Calculations on tetragonal NbCoSe2 in P-4m2 ((001) plane strained biaxially by +2.4%) with LDA yield a density of states within about 0.2 eV of the Fermi energy of 0.826 states/eV per atom, a Fermi velocity averaged over the Fermi surface of 1.573 10⁵ m/s, a spin polarization around the Fermi energy of 2.61 %, a max. atomic spin moment ms of 0.284 Bohr magnetons, an energy relative to the unstrained structure of 10.99 meV/atom and an average in-plane stress (tensile positive) of 3.564 GPa.